scandium cobalt silicide ScCoSi (Pnma, orthorhombic)
functional: DFT-r2SCAN
PDOS(EF) of scandium 3d orbitals per eV per atom of Sc: 0.36
PDOS(EF) of cobalt 3d orbitals per eV per atom of Co: 0.38
PDOS(EF) of silicon 3p orbitals per eV per atom of Si: 0.17

manganese gold indium antimonide MnAu7In2Sb2 (I4/mmm, tetragonal)
functional: DFT-r2SCAN
V/N: 22.3 Å^3/atom

KLiAg2Cl4 (I222)
functional: r²SCAN+rVV10
computed Eg: 1.83 eV

ordered Sr2.5Ca0.5Ag (Immm, orthorhombic)
functional: DFT-r2SCAN
interband imaginary permittivity ε″ at 0.5 eV: 64
interband imaginary permittivity ε″ at 0.75 eV: 44
interband imaginary permittivity ε″ at 1 eV: 28
interband imaginary permittivity ε″ at 1.25 eV: 17
interband imaginary permittivity ε″ at 1.5 eV: 10
interband imaginary permittivity ε″ at 2 eV: 5.8

MgPt6Al5 intermetallic (C2/m, monoclinic)
functional: DFT-r2SCAN
second-order elastic constant C11: 312 GPa
second-order elastic constant C12: 154 GPa
second-order elastic constant C13: 137 GPa
second-order elastic constant C22: 226 GPa
second-order elastic constant C23: 163 GPa
second-order elastic constant C33: 244 GPa

Ca2YNbO6 (C2/m)
functional: DFT-r2SCAN
shear modulus of elasticity: 75.4 GPa
modulus of elasticity in tension: 194 GPa
Poisson's ratio: 0.29
ρ: 4.47 g cm⁻³
inverse volume compressibility: 152 GPa
elastic anisotropy (universal index): 0.48

Sc3NiGa3Sn2 intermetallic (P-62m, hexagonal)
functional: DFT-r2SCAN
CIELAB lightness: 76
a*: 2
color parameter b*: -2
chroma (C*ab): 3

scandium tin sulfide Sc7SnS5 (Cmcm, orthorhombic)
functional: DFT-r2SCAN
second-order elastic constant C11: 140 GPa
second-order elastic constant C12: 81.1 GPa
second-order elastic constant C13: 65.6 GPa
second-order elastic constant C22: 137 GPa
second-order elastic constant C23: 70.5 GPa
second-order elastic constant C33: 160 GPa

scandium gallium telluride Sc5Ga2Te (I4/mcm, tetragonal)
functional: DFT-r2SCAN
volume scaling exponent of the magnetic moment: 0.28
inverse volume compressibility: 75.2 GPa

SnK3Ge2Br9 (P-3m1, trigonal)
functional: r²SCAN+rVV10
number of 3p electrons per potassium atom in filled states: 6.0
occupied K 3p band center relative to the valence band maximum: -15.26 eV
number of 5s electrons per tin atom in filled states: 1.9
occupied Sn 5s band center relative to the valence band maximum: -6.57 eV
number of 5p electrons per tin atom in filled states: 1.6
number of 4s electrons per germanium atom in filled states: 1.9

ScZrZnAl (P4mm)
functional: DFT-r2SCAN
m(Sc): 0.07 μ_B

SrAg11Zn (C2/m)
functional: DFT-r2SCAN
formation enthalpy: -0.09 eV/atom

NpPS (Cm, monoclinic)
functional: DFT-r2SCAN
N(EF) including spin-orbit coupling: 0.22 per eV per atom

hafnium zirconium indium carbide HfZrInC (P-3m1, trigonal)
functional: DFT-r2SCAN
interband imaginary permittivity ε″ at 0.5 eV: 20
interband imaginary permittivity ε″ at 0.75 eV: 21
interband imaginary permittivity ε″ at 1 eV: 25
interband imaginary permittivity ε″ at 1.25 eV: 19
interband imaginary permittivity ε″ at 1.5 eV: 18
interband imaginary permittivity ε″ at 2 eV: 17

Na2In2TeS3 (C2)
functional: r²SCAN+rVV10
hole mass 13° off the bc-plane normal: 0.49 m₀
effective mass of holes in the b direction: 1.4 m₀
mh at 13° to [001]: 1.6 m₀

ordered LiTlSe1.5S0.5 (C2, monoclinic)
functional: r²SCAN+rVV10
number of 6s electrons per thallium atom in filled states: 1.2
occupied Tl 6s band center relative to the valence band maximum: -6.05 eV
number of 6p electrons per thallium atom in filled states: 1.5
number of 4p electrons per selenium atom in filled states: 4.7
occupied Se 4p band center relative to the valence band maximum: -1.56 eV
number of 3p electrons per sulfur atom in filled states: 4.8

TlFeO2Br2 (Pmm2)
functional: DFT-HSE06
computed smallest direct gap: 2.64 eV
computed Eg^SOC: 2.34 eV

ScTaCr4 intermetallic (F-43m, cubic)
functional: DFT-r2SCAN
interband imaginary permittivity ε″ at 0.5 eV: 28
interband imaginary permittivity ε″ at 0.75 eV: 48
interband imaginary permittivity ε″ at 1 eV: 43
interband imaginary permittivity ε″ at 1.25 eV: 45
interband imaginary permittivity ε″ at 1.5 eV: 50
interband imaginary permittivity ε″ at 2 eV: 39

lutetium rhenium boride Lu2ReB6 (Pbam, orthorhombic)
functional: DFT-r2SCAN
PDOS(EF) of lutetium 5d orbitals per eV per atom of Lu: 0.14
PDOS(EF) of lutetium 4f orbitals per eV per atom of Lu: 0.012
PDOS(EF) of rhenium 5d orbitals per eV per atom of Re: 0.81
PDOS(EF) of boron 2p orbitals per eV per atom of B: 0.082

Sb3SBr7 (Cm, monoclinic)
functional: r²SCAN+rVV10
density-of-states mass md* for holes: 4.8 m₀
Nv at 300 K: 2.6e+20 cm⁻³
energy separation ΔE to the next valence band: 0.12 eV

calcium aluminum silicide Ca4Al5Si6 (Cmc21, orthorhombic)
functional: DFT-r2SCAN
shear modulus of elasticity: 39.4 GPa
modulus of elasticity in tension: 97.4 GPa
Poisson's ratio: 0.24
ρ: 2.46 g cm⁻³
inverse volume compressibility: 61.6 GPa
elastic anisotropy (universal index): 0.36

W3Te2Se2S2 (P3m1)
functional: r²SCAN+rVV10
mean atoms-in-molecules (AIM) charge on W: 1.11 e
mean atoms-in-molecules (AIM) charge on Te: -0.31 e
mean atoms-in-molecules (AIM) charge on Se: -0.59 e
mean atoms-in-molecules (AIM) charge on S: -0.77 e

ThRu2Ge2 (I4/mmm)
functional: DFT-r2SCAN
Re εr at 633 nm wavelength: 10
ε2 at 633 nm: 17

Cu5Al intermetallic (P-62m, hexagonal)
functional: DFT-r2SCAN
hyperbolic spectral bandwidth Δ(ħω): 0.00 eV
average interband contribution to Im(ε) in the 800–2500 nm range: 25